First-principles data

Calculations on LuMgNS [#123] with PBEsol yield an incompressibility of 119 GPa.
Calculations on Al3Ru2Zn [#65] with PET-OMAD-S (machine-learned potential) (remark: doubtful: the cell is unstable against strain in DFT) yield an incompressibility of 167 GPa.
Calculations on Al2BSb3 [#119] with WC (remark: doubtful: the gap is so narrow that the bands may be crossed or inverted) yield a calculated minimum direct band gap of 0.102 eV.
With r2SCAN+D3(BJ), we obtain for MgSnO3 [P21/m] (+3% biaxial strain in the (001) plane) a volume of 14 A^3/atom.
Calculations on Br6Cs2HgSn [#148] (+1.2% biaxial strain in the (0001) plane) with r²SCAN yield a strain energy of 1.088 meV per atom and a direction-averaged in-plane stress σ_ip (positive for tension) of 0.383 GPa.
Calculations on Cl2HfTe [#160] with rev-vdW-DF2 yield a calculated energy band gap of 1.6 eV.
Calculations on BrF6Rb [#166] (+3% biaxial strain in the (10-10) plane) with WC yield a lowest Γ-point phonon frequency excluding acoustic modes (imaginary reported as negative) of -50.58 cm⁻¹.
Calculations on AlYZn2 [#38] with PBEsol yield an incompressibility of 83 GPa.